Simulation summary

Within HSE06, a neutral Te vacancy (VTe) (site 1 of 4) in ordered GeS0.125Se0.375Te0.5 (space group Pm, No. 6) (32-atom supercell, elemental reference states) (remark: doubtful: it includes the strain energy of another functional's geometry) is found to have a formation energy E_f of 1.67 eV. Within r2SCAN+SOC, a neutral Zr vacancy (VZr) in a sheet of Se6 Ta1 Zr2 (36-atom supercell, elemental reference states) (remark: doubtful: it includes the strain energy of another functional's geometry) is found to have a formation energy E_f of 4.21 eV.